Computed values

Task: estimate the DFT (r2SCAN) result for a Ga atom (bonded to 5 O; 3.68 Å from the defect) at an O vacancy holding two H (charge +2; as one H on metal and a hydroxyl; the missing O was bonded to 3 Ga; nearest metals Ga at 1.8 Å, Ga at 1.8 Å, Ga at 2.6 Å, Ga at 3.1 Å and Ga at 3.5 Å) in amorphous Ga2O3 (remark: not checked against measurements; a learned potential made the glass; without the cell's charged background, about 0.2 eV higher per unit of positive charge; with the core hole its sign may differ).
Answer: initial-state Ga 1s binding-energy shift (relative to its element's mean in the defect-free film) -0.23 eV and initial-state Ga 1s binding-energy shift (relative to the same atom without the defect) 0.01 eV

Task: estimate the DFT (r2SCAN) result for a Ga atom (bonded to 4 O; 2.65 Å from the defect) at interstitial H (charge +1; as a hydroxyl; nearest metals Zn at 2.5 Å, Ga at 2.5 Å, Zn at 2.5 Å, Ga at 2.7 Å and Zn at 3.0 Å) in low-density a-InGaZnO4 model with ρ = 5.53 g·cm⁻³ (remark: not checked against measurements; a learned potential made the glass; without the cell's charged background, about 0.2 eV higher per unit of positive charge; with the core hole its sign may differ).
Answer: initial-state Ga 1s binding-energy shift (relative to its element's mean in the defect-free film) 0.36 eV and initial-state Ga 1s binding-energy shift (relative to the same atom without the defect) 0.26 eV

Q: What does DFT (r2SCAN) give for a Ga atom (bonded to 4 O; 3.74 Å from the defect) at interstitial H (charge -1; as H on metal; nearest metals Zn at 1.6 Å, Ga at 1.8 Å, In at 3.1 Å, Ga at 3.2 Å and Ga at 3.2 Å) in amorphous indium gallium zinc oxide with an atomic ratio of In:Ga:Zn = 1:2:1 (remark: not checked against measurements; a learned potential made the glass; usually not the lowest form at this charge; without the cell's charged background, about 0.2 eV higher per unit of positive charge; with the core hole its sign may differ)?
A: The initial-state Ga 1s binding-energy shift (relative to its element's mean in the defect-free film) is 0.13 eV and the initial-state Ga 1s binding-energy shift (relative to the same atom without the defect) is 0.08 eV.

Q: What does DFT (r2SCAN) give for a Ga atom (bonded to 4 O; to 5 O without the defect; 2.21 Å from the defect) at an O vacancy holding two H (charge 0; as two H on metals; the missing O was bonded to 3 Ga; nearest metals Ga at 1.6 Å, Ga at 2.2 Å, Ga at 3.1 Å, Zn at 3.2 Å and Ga at 3.3 Å) in Ga-Zn-O in the amorphous phase (Ga:Zn at. ratio 2:1) (remark: not checked against measurements; a learned potential made the glass; with the core hole its sign may differ)?
A: The initial-state Ga 1s binding-energy shift (relative to its element's mean in the defect-free film) is 0.34 eV and the initial-state Ga 1s binding-energy shift (relative to the same atom without the defect) is 0.36 eV.

Task: estimate the DFT (r2SCAN) result for a Ga atom (bonded to 4 O; 3.32 Å from the defect) at an O vacancy (charge 0; the missing O was bonded to 1 In and 2 Ga; nearest metals Ga at 1.6 Å, Ga at 1.7 Å, In at 2.0 Å, Ga at 3.0 Å and Ga at 3.3 Å) in amorphous indium gallium zinc oxide with an atomic ratio of In:Ga:Zn = 1:4:1 (remark: not checked against measurements; a learned potential made the glass; with the core hole its sign may differ).
Answer: initial-state Ga 1s binding-energy shift (relative to its element's mean in the defect-free film) 0.11 eV and initial-state Ga 1s binding-energy shift (relative to the same atom without the defect) -0.01 eV

Q: What does DFT (r2SCAN) give for a Ga atom (bonded to 4 O; to 5 O without the defect; 2.62 Å from the defect) at interstitial H (charge -1; as a hydroxyl; nearest metals Ga at 2.3 Å, Ga at 2.6 Å, Ga at 2.7 Å, In at 2.8 Å and Ga at 3.1 Å) in In-Ga-O in the amorphous phase (In:Ga at. ratio 1:2) (remark: not checked against measurements; a learned potential made the glass; metals trap two of the electrons, and in HSE06 such forms are almost never as stable as charge +1; includes a lasting rearrangement of the glass; without the cell's charged background, about 0.2 eV higher per unit of positive charge; with the core hole its sign may differ)?
A: The initial-state Ga 1s binding-energy shift (relative to its element's mean in the defect-free film) is 0.30 eV and the initial-state Ga 1s binding-energy shift (relative to the same atom without the defect) is 0.55 eV.

Q: What does DFT (r2SCAN) give for a Ga atom (with a share of the trapped electrons; neighbours O at 1.87, 1.90 and 1.98 Å; nearest metal In at 2.75 Å; 1.54 Å from the defect) at an O vacancy (charge 0; the missing O was bonded to 1 In, 1 Ga and 1 Zn; nearest metals Ga at 1.5 Å, In at 1.7 Å, Zn at 2.0 Å, Ga at 3.1 Å and Zn at 3.5 Å) in amorphous indium gallium zinc oxide with an atomic ratio of In:Ga:Zn = 2:1:1 (remark: not checked against measurements; a learned potential made the glass; with the core hole its sign may differ)?
A: The initial-state Ga 1s binding-energy shift (relative to its element's mean in the defect-free film) is 0.60 eV and the initial-state Ga 1s binding-energy shift (relative to the same atom without the defect) is 0.41 eV.

Q: What does DFT (r2SCAN) give for a Ga atom (bonded to 5 O; 3.96 Å from the defect) at an O vacancy (charge +2; the missing O was bonded to 3 In; nearest metals In at 1.9 Å, In at 2.2 Å, In at 2.6 Å, In at 3.5 Å and In at 3.7 Å) in amorphous indium gallium zinc oxide with an atomic ratio of In:Ga:Zn = 10:1:1 (remark: not checked against measurements; a learned potential made the glass; the structure isn't a minimum in HSE06; includes a lasting rearrangement of the glass; without the cell's charged background, about 0.2 eV higher per unit of positive charge; with the core hole its sign may differ)?
A: The initial-state Ga 1s binding-energy shift (relative to its element's mean in the defect-free film) is 0.00 eV and the initial-state Ga 1s binding-energy shift (relative to the same atom without the defect) is 0.10 eV.